F on O's site next to interstitial H in α-quartz SiO2 [P3221] (charge -1, spin 1/2, about C1 symmetry, nucleus: F with 1 Si at 1.68 Å, part of the defect, 2.79 Å from the atom with the most spin) was studied in PBEsol on HSE06 geometries (remark: this charge is never the stable one; in a test radical the isotropic part was over 25% off the all-electron value), where its Fermi contact hyperfine constant for ¹⁹F equals 28.1 MHz and its ¹⁹F dipolar hyperfine coupling T (A∥ = A_iso + 2T) equals 58.5 MHz.

the dissociation of adsorbed O2 into 2 O adatoms on Rh(111) at a Cp coverage of 1.3 nm⁻² (periodic surface cell of 1.57 square nanometres) was studied in r²SCAN+rVV10//rev-vdW-DF2 (remark: not checked against measurements; the slab's lower magnetic state isn't used), where its surface reaction energy ΔE, each adsorbate in its own cell equals -2.78 eV.